DFT results

Crystal  Space group  System  Theory  Result  experiment
cubic Cu₃V  No. 221  -  TM  density of states within about 0.2 eV of the Fermi level 0.655 states/eV per atom; mean Fermi velocity 3.447 10⁵ m/s; spin polarisation near the Fermi level -12.49 %; largest spin moment on one atom 2.106 μB  -
MgCdPd3Si  R3m  +1.6% uniaxial strain along [1-100]  r2SCAN+rVV10  density of states within about 0.2 eV of the Fermi level 0.201 states/eV per atom  -
orthorhombic Cu₂GeS₂Se  No. 44  -  v2-sregTM  density of states within about 0.2 eV of the Fermi level 0.046 states/eV per atom  -
cubic InNi₂Nb  No. 225  -  r2SCAN+rVV10  density of states within about 0.2 eV of the Fermi level 0.594 states/eV per atom; mean Fermi velocity 3.513 10⁵ m/s  -
full-Heusler AlCo₂Cr  -  ε_biax = -1% in the (001) plane  rSCAN  density of states within about 0.2 eV of the Fermi level 0.660 states/eV per atom; mean Fermi velocity 1.921 10⁵ m/s; spin polarisation near the Fermi level 91.21 %; largest spin moment on one atom 1.650 μB  -
MnAl  P4/mmm  at 10 GPa  HISS  density of states within about 0.2 eV of the Fermi level 0.276 states/eV per atom; spin polarisation near the Fermi level -51.28 %; largest spin moment on one atom 3.885 μB  MnAl (τ, P4/mmm) at ambient pressure: ordered moment = 1.94 μB (for Mn)
tetragonal PdPtHf₄  No. 123  -  rMS-RPBEl  density of states within about 0.2 eV of the Fermi level 0.539 states/eV per atom  -
Nb4AsP3  C2  +0.75% biaxial strain in the (001) plane  HSE  density of states within about 0.2 eV of the Fermi level 0.083 states/eV per atom; energy relative to the unstrained cell 2.547 meV/atom; mean in-plane stress, positive in tension 3.321 GPa  -